compound & symmetry & theory & ΔH$_{f}$ [eV per atom] \\
\hline
MgLaInSiO$_{6}$ & #82 & DFT-LDA & -2.95 \\